First-principles data

| formula | space group | method | volume per atom [A^3/atom] |
|---|---|---|---|
| ScFeAsTe | P3m1 | r2SCAN | 23.2 |
| TaMn3Co4 | I4/mmm | revTPSS | 11.4 |
| Ca2Zr4MnZnAs7 | R3m | r2SCAN | 21.4 |
| Cs3MgInSn3 | P21/m | r2SCAN | 46.3 |
| Mg2Zr5O12 | P-1 | r2SCAN | 11.7 |
| ZrTaN3 | P1 | r2SCAN | 12.4 |
| NaInSnSb | R-3m | r²SCAN+rVV10 | 31.9 |
| BaAg2MnO6 | P-1 | r²SCAN+U | 14.6 |
| NiMo2O7 | Pnna | r²SCAN+U+rVV10 | 11.3 |
| YCoMnF7 | P212121 | r²SCAN+U | 12.5 |
| RuSiO4 | P21 | r2SCAN | 11.3 |
| Cu4WO5 | P4/nmm | r2SCAN | 13.9 |